- Cu substituting for Si at the coincidence interface of tetragonal MoSi2(110) with Ti(0001), substituting on the most compressed Si site, one solute atom per 0.71 nm², matched at 4:9 surface cells, rotated by 0.1°, Ti strained by 2.8% and 2.5%: r²SCAN (remark: not checked against measurements; an idealized interface, with no sites tried inside the Ti; a lower structure may exist; a lower, rearranged form isn't counted) segregation energy from a substitutional site in bulk MoSi2 (negative if bound) 0.18 eV
- Cl on Si at the coincident-site interface of tetragonal MoSi2 (110) and bcc Ta (110), solute coverage 1 atom per 1.06 nm², 3:7 coincidence cell, 24.7° rotation, Ta strained 1.4% and -3.1%: GGA-PBEsol (remark: not checked against measurements; an idealized interface, with no sites tried inside the Ta) segregation energy from a substitutional site in bulk MoSi2 (negative if bound) (most stable site) -1.22 eV
- Al substituting for Si at the coincidence interface of tetragonal MoSi2(110) with Ta-terminated WC-type TaN(0001), substituting on the most compressed Si site, one solute atom per 0.71 nm², matched at 4:9 surface cells, rotated by 0.1°, TaN strained by 2.8% and 2.5%: r²SCAN (remark: not checked against measurements; an idealized interface, with no sites tried inside the TaN) segregation energy from a substitutional site in bulk MoSi2 (negative if bound) 0.02 eV
- Mo substituting for Si at the coincidence interface of tetragonal MoSi2(110) with O-terminated α-quartz SiO2(0001), one antisite atom per 1.59 nm², matched at 9:7 surface cells, rotated by 19°, SiO2 strained by 4.4% and 4%: RPBE (remark: not checked against measurements; an idealized interface, with no sites tried inside the SiO2; the partner has distorted) segregation energy from a substitutional site in bulk MoSi2 (negative if bound) (most stable site) -2.66 eV
- substitutional Cu on a Si site at the tetragonal MoSi2(110)/β-Si3N4(0001) coincidence interface, substitutional at the Si site under greatest compression, 0.53 nm² per solute, 3:1 supercell matching, rotation 29.9°, in-plane strain in Si3N4 of 3.1% and 2.8%: r²SCAN (remark: not checked against measurements; an idealized interface, with no sites tried inside the Si3N4) segregation energy from a substitutional site in bulk MoSi2 (negative if bound) 0.67 eV
- As_Si at the coincidence interface of tetragonal MoSi2(110) with TiN(001), 1 solute per 1.06 nm², 6:12 surface unit cell match, twist angle 1.7°, TiN strain 2.7% and -3.8%: RPBE (remark: not checked against measurements; an idealized interface, with no sites tried inside the TiN) segregation energy from a substitutional site in bulk MoSi2 (negative if bound) (most stable site) -0.65 eV
- Al substituting for Mo at the (211) twin boundary in C11b MoSi2, one solute atom per 0.85 nm²: RPBE (remark: not checked against measurements) segregation energy from a substitutional site in bulk MoSi2 (negative if bound) (most stable site) -1.28 eV